Computed values

Within LDA, YPd5Hg2 [I4/mmm, #139] is found to have an incompressibility of 161 GPa. Within r2SCAN+rVV10, IrOsSbTeSeS [P21, #4] is found to have a magnetic moment of 0.0 Bohr magnetons per atom. Within r2SCAN, KPb2BiSe4 [R-3m, #166] is found to have a formation energy per atom of -0.8 eV per atom. Within HSE06, CaLaAlO4 [Pnma, #62] is found to have a calculated smallest direct gap of 5.40 eV, a density of 4.27 g/cc and a ΔE vs. competing phases of 4 meV/atom. Within r2SCAN, Ag3Mg2O2(AsO4) [Cm, #8] is found to have a density of 5.29 g/cc, a ΔE vs. competing phases of 135 meV/atom and an energy of cohesion of 4.08 eV per atom. Within the study of a defect (r2SCAN, against HSE06's band edges), the H_i defect in Be2TeSe [R3m, #160] is found to have a defect formation energy at mid-gap under the most favorable growth conditions of 1.51 eV. Sc3HfSiO4(AsO4)3 [P-4m2] was studied in r2SCAN, where its magnetic moment equals 0.0 Bohr magnetons per atom. Ce2HfO5 [C2/c, #15] was studied in r2SCAN, where its V/N equals 15 Å^3/atom. Within RPBE, the (100) surface of Ba3ZnO [I4/mcm] is found to have an E_ads(N) from RPBE of -0.68 eV. Mg7FeSi4O16 [P-1, #2] was studied in r2SCAN+U, where its density equals 3.38 g/cc and its ΔE vs. competing phases equals 1 meV/atom. Within r2SCAN+rVV10, the (10-10) face of Ba3Sr3Bi2N2 [P63/mmc, #194] is found to have an ionization potential of 3.1 eV. Sr6Zr3O10S2 [P21/c, #14] was studied in HSE06, where its calculated electronic band gap equals 3.9 eV. Within r2SCAN, against HSE06's band edges, the Cl_i defect in BeAl2O4 [Fd-3m, #227] is found to have a donor ionisation energy (EC − ED) of 3.70 eV, an acceptor energy level EA measured from the top of the valence band of 5.60 eV and an energy separation between the deepest defect level and the nearest band edge of 3.70 eV. Within r2SCAN, ScVGe [P4/nmm] (remark: the magnetic order is undecided) is found to have a magnitude of the spin polarization at the Fermi level of 36 %. Within r2SCAN, Ni4Al3Si [R3, #146] is found to have a density of 6.08 g/cc, a ΔE vs. competing phases of -1 meV/atom and a N(EF) of 0.24 per eV per atom. Li3AcAs2 [P-3m1, #164] was studied in r2SCAN, where its magnetic moment equals 0.0 Bohr magnetons per atom. Within r2SCAN, the (1 1 0) face of KZn8GaAl10S24 [P1, #1] (remark: may be polar) is found to have a surface energy per unit area of 0.6 J m-2. Within r2SCAN+rVV10, Ca3GeSe2S2 [P31, #144] is found to have a calculated smallest direct gap of 1.21 eV. Within r2SCAN, Li6Zn6SbO4(AsO4)5 [P1, #1] is found to have a density of 4.01 g/cc, a ΔE vs. competing phases of 30 meV/atom and an energy of cohesion of 4.21 eV per atom. Within r2SCAN, ScCu14Al [P4/mmm, #123] is found to have a formation energy per atom of -0.1 eV per atom. Within HSE06, Sc2ZrIrPt2Sb3 [Imm2, #44] is found to have a magnetic moment of 0.0 Bohr magnetons per atom. Within HSE06, KAg2TaS4 [Ama2, #40] is found to have a calculated smallest direct gap of 3.10 eV. The He_i defect in KTaN2 [R3, #146] was studied in r2SCAN, where its binding energy of a single interstitial He atom equals -0.01 eV, its volume occupied by a single inserted He atom equals 0.1 Å3 and its Δμ_tot of the cell upon incorporation of a single He atom equals 0.00 μB. KCo7AlAs24 [R3] was studied in r2SCAN, where its shear modulus of elasticity equals 85 GPa and its elastic modulus (E) equals 202 GPa. Within r2SCAN, Ba2PdO3 [Immm, #71] is found to have a formation energy per atom of -2.2 eV per atom. Ni on Cu's site in NaCuHgHfO4 [P2/c] was studied in the study of a defect (r2SCAN, along one configuration coordinate), where its FWHM of the defect emission band at 300 K equals 0.38 eV and its Huang-Rhys factor of the defect equals 6.6. Within r2SCAN, BaAlTaO5 [Cmce, #64] is found to have a formation energy per atom of -3.3 eV per atom. Ba3Rh2O9 [P63/mmc] was studied in r2SCAN, where its density equals 6.06 g/cc, its ΔE vs. competing phases equals 32 meV/atom and its energy of cohesion equals 4.80 eV per atom. FeAl8Mo7O24 [Pm, #6] was studied in r2SCAN+U, where its shear modulus of elasticity equals 63 GPa and its elastic modulus (E) equals 164 GPa. Within r2SCAN, Li15Al16O32 [R-3m] is found to have a density of 3.39 g/cc, an energy of cohesion of 5.66 eV per atom and a N(EF) of 0.201 per eV per atom. CdZnSn2N4 [I-4, #82] was studied in r2SCAN+rVV10, where its incompressibility equals 146 GPa. Within r2SCAN, Tm6CuSb2 [P-62m] is found to have a V/N of 26 Å^3/atom.